Simulation summary

compound  symmetry  functional  result
Y7In3N2  Cmmm  r²SCAN  plasma frequency ω_p 2.10 eV; Fermi-surface rms average of v_F 3.15 ×10⁵ m/s; ρλ 35.9 ×10⁻¹⁶ Ω m²; lowest free-carrier plasma energy 1.90 eV; maximum plasma energy ħω_p 2.36 eV; resistivity–mean free path product along the best axis 29.6 ×10⁻¹⁶ Ω m²
Ru1 Ta1 V1  I4mm, tetragonal  r²SCAN  plasma frequency ω_p 4.19 eV; Fermi-surface rms average of v_F 3.95 ×10⁵ m/s; ρλ 12.5 ×10⁻¹⁶ Ω m²; lowest free-carrier plasma energy 3.36 eV; maximum plasma energy ħω_p 4.55 eV; resistivity–mean free path product along the best axis 10.6 ×10⁻¹⁶ Ω m²
Mg3Pd2Zn4  C2/m  r²SCAN  plasma frequency ω_p 6.10 eV; Fermi-surface rms average of v_F 9.40 ×10⁵ m/s; ρλ 13.2 ×10⁻¹⁶ Ω m²; lowest free-carrier plasma energy 4.54 eV; maximum plasma energy ħω_p 7.33 eV; resistivity–mean free path product along the best axis 9.39 ×10⁻¹⁶ Ω m²
Ti6IrSb  Pm-3  r²SCAN  plasma frequency ω_p 2.31 eV; Fermi-surface rms average of v_F 1.65 ×10⁵ m/s; ρλ 16.9 ×10⁻¹⁶ Ω m²
Ti6Mn5Rh  Immm  r²SCAN  plasma frequency ω_p 4.13 eV; Fermi-surface rms average of v_F 3.77 ×10⁵ m/s; ρλ 12.2 ×10⁻¹⁶ Ω m²; lowest free-carrier plasma energy 3.90 eV; maximum plasma energy ħω_p 4.48 eV; resistivity–mean free path product along the best axis 10.4 ×10⁻¹⁶ Ω m²
C1 Cr3 Ga1  Pm-3m, cubic  r²SCAN  plasma frequency ω_p 3.05 eV; Fermi-surface rms average of v_F 3.28 ×10⁵ m/s; ρλ 17.6 ×10⁻¹⁶ Ω m²; spin polarisation of the current -34 %
In5 Sc6 Zr1  Immm, orthorhombic  r²SCAN  plasma frequency ω_p 1.96 eV; Fermi-surface rms average of v_F 2.06 ×10⁵ m/s; ρλ 29.6 ×10⁻¹⁶ Ω m²; lowest free-carrier plasma energy 1.68 eV; maximum plasma energy ħω_p 2.25 eV; resistivity–mean free path product along the best axis 23.3 ×10⁻¹⁶ Ω m²
Ca6Ir2Au  Immm  r²SCAN  plasma frequency ω_p 2.16 eV; Fermi-surface rms average of v_F 3.53 ×10⁵ m/s; ρλ 39.5 ×10⁻¹⁶ Ω m²; lowest free-carrier plasma energy 2.09 eV; maximum plasma energy ħω_p 2.23 eV; resistivity–mean free path product along the best axis 38.4 ×10⁻¹⁶ Ω m²
Bi2ZnF11  Ibam  r²SCAN  plasma frequency ω_p 1.99 eV; Fermi-surface rms average of v_F 4.16 ×10⁵ m/s; ρλ 53.9 ×10⁻¹⁶ Ω m²; lowest free-carrier plasma energy 1.39 eV; maximum plasma energy ħω_p 2.30 eV; resistivity–mean free path product along the best axis 40.1 ×10⁻¹⁶ Ω m²
Au2 O1 Y4  P21/m, monoclinic  r²SCAN  plasma frequency ω_p 2.29 eV; Fermi-surface rms average of v_F 2.32 ×10⁵ m/s; ρλ 25.3 ×10⁻¹⁶ Ω m²; lowest free-carrier plasma energy 1.65 eV; maximum plasma energy ħω_p 2.95 eV; resistivity–mean free path product along the best axis 18.6 ×10⁻¹⁶ Ω m²
Ce5Y3N8  R-3m  r²SCAN  plasma frequency ω_p 1.71 eV; Fermi-surface rms average of v_F 1.52 ×10⁵ m/s; ρλ 35.0 ×10⁻¹⁶ Ω m²; lowest free-carrier plasma energy 1.34 eV; maximum plasma energy ħω_p 1.87 eV; resistivity–mean free path product along the best axis 28.8 ×10⁻¹⁶ Ω m²
Ga2 Si1 Ta5  I4/mcm, tetragonal  r²SCAN  plasma frequency ω_p 3.24 eV; Fermi-surface rms average of v_F 4.10 ×10⁵ m/s; ρλ 20.5 ×10⁻¹⁶ Ω m²; lowest free-carrier plasma energy 3.21 eV; maximum plasma energy ħω_p 3.29 eV; resistivity–mean free path product along the best axis 19.8 ×10⁻¹⁶ Ω m²
La2 Pt4 Rh1 Sn3  P-4m2, tetragonal  r²SCAN  plasma frequency ω_p 3.03 eV; Fermi-surface rms average of v_F 3.62 ×10⁵ m/s; ρλ 21.9 ×10⁻¹⁶ Ω m²; lowest free-carrier plasma energy 2.14 eV; maximum plasma energy ħω_p 3.39 eV; resistivity–mean free path product along the best axis 17.7 ×10⁻¹⁶ Ω m²
Ga6 Hf1 Pt1  R-3m, rhombohedral  r²SCAN  plasma frequency ω_p 4.69 eV; Fermi-surface rms average of v_F 7.27 ×10⁵ m/s; ρλ 17.3 ×10⁻¹⁶ Ω m²; lowest free-carrier plasma energy 4.13 eV; maximum plasma energy ħω_p 4.94 eV; resistivity–mean free path product along the best axis 15.2 ×10⁻¹⁶ Ω m²
As3 N4 U4  Amm2, orthorhombic  r²SCAN  plasma frequency ω_p 2.41 eV; Fermi-surface rms average of v_F 2.79 ×10⁵ m/s; ρλ 38.0 ×10⁻¹⁶ Ω m²; lowest free-carrier plasma energy 0.93 eV; maximum plasma energy ħω_p 3.92 eV; resistivity–mean free path product along the best axis 20.3 ×10⁻¹⁶ Ω m²
In1 Sn3 Y2  Cmmm, orthorhombic  r²SCAN  plasma frequency ω_p 5.08 eV; Fermi-surface rms average of v_F 7.77 ×10⁵ m/s; ρλ 16.0 ×10⁻¹⁶ Ω m²; lowest free-carrier plasma energy 4.65 eV; maximum plasma energy ħω_p 5.64 eV; resistivity–mean free path product along the best axis 13.0 ×10⁻¹⁶ Ω m²